Calculations on Li2Y2MgHfZr3N8 [P3m1] (spin-orbit: if heavy) with the Boltzmann equation for a metal (on r²SCAN's electron-phonon coupling, with PBEsol's spin-orbit correction) yield a ρ_ph(300 K) from r2SCAN with any SOC correction of 34.37 μΩ·cm, a phonon contribution to the resistivity at T = 300 K along the best-conducting axis of 22.94 μΩ·cm, an electrical resistivity anisotropy ratio (max/min) of 469.54, an electron λ_mfp (300 K, r2SCAN, any SOC correction applied) of 7.9 nm, a Drude relaxation time at 300 K (r2SCAN, with any spin-orbit correction) of 10.8 fs and a ρ(300 K) for 8 nm × 8 nm wire (r2SCAN, SOC-corrected where applicable) of 35.9 μΩ·cm.
Calculations on Sc3As2Te [P6_3/mmc] (spin-orbit: if heavy) with the Boltzmann equation for a metal (on r²SCAN's electron-phonon coupling, with PBEsol's spin-orbit correction) yield a ρ_ph(300 K) from r2SCAN with any SOC correction of 21.31 μΩ·cm, a phonon contribution to the resistivity at T = 300 K along the best-conducting axis of 14.45 μΩ·cm, an electrical resistivity anisotropy ratio (max/min) of 29.29, an electron λ_mfp (300 K, r2SCAN, any SOC correction applied) of 13.5 nm, a Drude relaxation time at 300 K (r2SCAN, with any spin-orbit correction) of 27.3 fs and a ρ(300 K) for 8 nm × 8 nm wire (r2SCAN, SOC-corrected where applicable) of 29.0 μΩ·cm.
With the Boltzmann equation for a metal (on r²SCAN's electron-phonon coupling, with PBEsol's spin-orbit correction), we obtain for AcMgCdAl2 intermetallic [I-4m2] (spin-orbit: if heavy) a ρ_ph(300 K) from r2SCAN with any SOC correction of 16.34 μΩ·cm, a r2SCAN electron-phonon resistivity at 300 K in the lowest-resistivity direction, including any SOC correction of 13.95 μΩ·cm, a resistivity anisotropy ρ_max/ρ_min (r2SCAN, with any spin-orbit correction) of 1.78, an electron λ_mfp (300 K, r2SCAN, any SOC correction applied) of 16.0 nm, an electron momentum relaxation time at 300 K (Drude model) of 19.5 fs and a ρ(300 K) for 8 nm × 8 nm wire (r2SCAN, SOC-corrected where applicable) of 43.7 μΩ·cm.
Calculations on Sc2AsSe [R-3m] (spin-orbit: if heavy) with phonons alone in r²SCAN, at 300 K yield a ρ_ph(300 K) from r2SCAN with any SOC correction of 18.95 μΩ·cm and an electron λ_mfp (300 K, r2SCAN, any SOC correction applied) of 8.2 nm.